First-principles data

ruthenium monoaluminide (RuAl) (Pm-3m), freestanding (110) thin film (t = 2.32 nm), 11 monolayers / PBEsol on rescaled r2SCAN geometries (remark: functionals differ widely on its moments) / maximum atomic magnetic moment 0.00 μB
NbAl3 (I4/mmm), cleavage on the (110) plane, D022 structure, cut between atomic planes 1.35 Å apart, with Al outermost on one side and Nb and Al on the other / r2SCAN (remark: r2SCAN probably overstates the clean faces' magnetism) / max. atomic magnetic moment (rigid opening displacement δ = 1.4 Å) 0.63 μB / max. atomic magnetic moment (rigid opening displacement δ = 1.9 Å) 0.48 μB / max. atomic magnetic moment (rigid opening displacement δ = 3.6 Å) 0.45 μB / maximum local magnetic moment at large rigid separation 0.48 μB